Simulation summary

Si, substitutional Mn impurity (Mn(Si)), charge +1, spin 1, about Td symmetry, nucleus: Mn with 4 Si at 2.48 to 2.49 Å, part of the defect and with the most spin | DD-PBE0 on HSE06 geometries (remark: transition-metal guests' couplings missed their lab check; may be spin-contaminated; the orbital term is left out, and may be large) | isotropic part of the manganese-55 hyperfine interaction: -39.3 MHz | dipolar part T of the ⁵⁵Mn hyperfine interaction (A∥ = a_iso + 2T): 0.00 MHz